Computed values

crystal & space group & case & method & remark & calculated energy gap [eV] & experiment \\
\hline
ordered Ga0.5Al0.5As0.5Sb0.5 & P3m1 & - & PBE0 & doubtful: the run may have ended in a false, metastable or unconverged electronic or spin state & 0.59 & - \\
HgBi2TiO6 & P4mm & pressure: 4 GPa & LDA & - & 1.83 & - \\
MgS & P63mc & pressure: 12 GPa & HSEsol & - & 4.89 & - \\
Na2In2O3Se & Imm2 & at the lattice parameters of Na2Bi2O3Se & PBE & doubtful: the gap is so narrow that the bands may be crossed or inverted & 0.11 & - \\
NdSe & Fm-3m & at the lattice parameters of NdTe & r²SCAN & - & 0.00 & unstrained NdSe (NaCl type, Fm-3m): band gap 0 eV (metallic, no gap) \\
HfZrCrN3 & P3m1 & +1.5% uniaxial strain along [1-100] & r²SCAN & - & 0.00 & - \\
SrCu2SnSe4 & Ama2 & - & HSEsol & - & 1.24 & - \\
LiRuY2 & Fm-3m & - & PBEsol & - & 0.00 & - \\
ordered MgMnSe0.5Te1.5 & P3m1 & - & WC & not the ground state & 0.00 & - \\
Ga3B2P3Sb2 & R3m & pressure: 4 GPa & r²SCAN+D4 & - & 0.00 & - \\
ordered Ba0.5Sr0.5ZrO3 & Amm2 & uniaxial strain ε = -0.5% along [001] & PBEsol & - & 3.25 & - \\
Zr2Rh & I4/mcm & -1.5% equibiaxial strain in (001) & PBEsol & - & 0.00 & unstrained Zr2Rh (I4/mcm): band gap 0 eV (a metal, no gap) \\
ScGeBi3Se7 & P3m1 & - & HSE06 & - & 1.12 & - \\
Cs2CdPbF6 & Fm-3m & - & HSE06 & - & 5.14 & - \\
vacancy-ordered double perovskite Cs2HfI6 & - & - & PBEsol & - & 2.01 & - \\
ordered TlGaS0.5Se1.5 & P3m1 & pressure: 1.5 GPa & PBE+D3(BJ) & - & 0.00 & - \\
Pb2CdSn3Te6 & P4/mmm & - & optB86b-vdW & - & 0.00 & - \\
ordered MoS1.25Se0.75 & P3m1 & -1% equibiaxial strain in (0001) & r²SCAN+D3(BJ) & - & 0.69 & - \\
ordered In0.25Ga0.75Se0.5S0.5 & P3m1 & +3% biaxial strain parallel to (0001), zero out-of-plane strain & HSE06@PBE & - & 1.12 & - \\
Hf2Si2PI & P4mm & - & r²SCAN+SOC & - & 0.00 & - \\
TaWS4 & - & isolated sheet & PBEsol & - & 0.00 & - \\
Mg3Pb5S7Se & R3m & +1.6% equibiaxial strain in (0001) & r²SCAN & - & 0.57 & - \\
tetragonal WSi2 & I4/mmm & -2.4% equibiaxial strain in (001) & PBE+SOC & - & 0.00 & WSi2 (hexagonal, P6222): band gap 0.4 eV (film, from temperature dependence of resistivity, resistivity versus temperature) \\
ZnGeO3 & Ibam & at the lattice parameters of ZnSiO3 & PBE0@PBE & - & 5.06 & - \\
Y2GeSiO7 & Cm & +1% equibiaxial strain in (010) & GW (G0W0@PBE) & - & 6.48 & - \\
cubic SrTiO3 & Pm-3m & started as Pmmm & LDA & - & 1.80 & band gap 3.2 eV (298 K) \\
Sc2Ge2Se2S3 & P3m1 & +1% equibiaxial strain in (0001) & PBEsol0 & - & 1.91 & - \\
ordered Ba0.5Sr0.5HfO3 & P4/mmm & uniaxial strain ε = +2% along [010] & GW (G0W0@PBE) & - & 4.98 & - \\
InGaPBi & P3m1 & - & HSE06 & - & 0.00 & - \\
LaY5O9 & Cm & - & HSE06@PBE & - & 5.63 & - \\
SrO & P4/nmm & - & PBE+D3(BJ) & - & 3.19 & SrO (NaCl type, Fm-3m): band gap 6.0 eV (approximate) \\
Pr2CdTiO6 & Fm-3m & at the lattice parameters of Pr2CoTiO6 & PBEsol & - & 0.00 & - \\